DFT results

W4CrN5 (I4/m), at 3 GPa by vdW-DF2 → density of states within about 0.2 eV of the Fermi level 0.275 states/eV per atom, largest spin moment on one atom 2.826 μB